DFT results

Compound & System & Theory & Remark & Result \\
\hline
a parallel bilayer of WSe2 in AbA BcB stacking & at +2% biaxial strain, sites lettered from the bottom, anions in capitals & rev-vdW-DF2 with spin-orbit coupling & not checked against measurements & VB edge position at Γ relative to E$_{vac}$ on the upper side -5.104 eV; layer-projected weight of the valence band maximum (VBM) on layer 1 from the bottom 46 %; layer-projected weight of the valence band maximum (VBM) on layer 2 from the bottom 54 %; E$_{CBM}$ at K w.r.t. the vacuum above the top surface -4.128 eV; contribution of layer 1 from the bottom to the conduction band minimum 100 %; contribution of layer 2 from the bottom to the conduction band minimum 0.00 % \\
6-monolayer-thick MoS$_2$ film stacked AbA/BcB/AbA/BcB/AbA/BcB from bottom to top & sites lettered from the bottom, anions in capitals & LDA & not checked against measurements & VBM relative to the vacuum level above -5.441 eV; energy of the conduction band bottom with the top-side vacuum level set to zero -4.656 eV \\
van der Waals heterostructure of monolayer SnSe$_2$ on polar monolayer In$_2$S$_3$ (α-In$_2$Se$_3$ structure) & 1×1 on 1×1 cells, the polar layer strained to fit, the polar layer's dipole away from SnSe2, which lies on its sixfold side & r2SCAN+rVV10 & not checked against measurements & valence band maximum at 0.25 of the way from Γ to M relative to the upper vacuum level -6.345 eV; layer-projected weight of the valence band maximum (VBM) on layer 1 from the bottom 0.00 %; layer-projected weight of the valence band maximum (VBM) on layer 2 from the bottom 100 %; E$_C$(Γ) − E$_{vac}$,top -5.621 eV; contribution of layer 1 from the bottom to the conduction band minimum 96 %; contribution of layer 2 from the bottom to the conduction band minimum 4 % \\
a 4-layer stack of MoSe2 in AbA BcB CbC AcA stacking & sites lettered from the bottom, anions in capitals & LDA & not checked against measurements & VBM relative to the vacuum level above -5.140 eV; energy of the conduction band bottom with the top-side vacuum level set to zero -4.290 eV \\